Computed values

| Crystal | System | Method | Remark | Surface-normal component of the infrared intensity per cell [km/mol] |
|---|---|---|---|---|
| Q³ α-cristobalite SiO<sub>2</sub>(101) surface (4.9 SiOH nm⁻²) | band of the wag of CH2 bonded to two C (mixed with the C-C stretch of CH2 bonded to two C; C-C stretch of CH bonded to two C and Ir; the lower in wavenumber of 2 such; one mode per cell) at the reacting site after the step O-H* + Ir(MeCp)(chd) → O-Ir(chd)* + MeCpH (chd = 1,3-cyclohexadiene), slab model with a cell area of 1.6 nm² | rev-vdW-DF2 | not checked against measurements; the product may have lower forms | 0.6 |